First-principles data

Q: What does HSE give for ZrPSe (space group Immm)?
A: The theoretical band-gap energy is 0.0 eV.

Task: estimate the PBEsol+DMFT result for cubic perovskite BaMoO3 (ε = +1% along [001], all other strain components zero).
Answer: theoretical band-gap energy 0.0 eV

Q: What does HSEsol give for Rb2BeO2 (space group I4/mmm)?
A: The theoretical band-gap energy is 4.1 eV.

Task: estimate the HSE result for Ba3SrTaNbO9 (space group P3m1).
Answer: theoretical band-gap energy 4.6 eV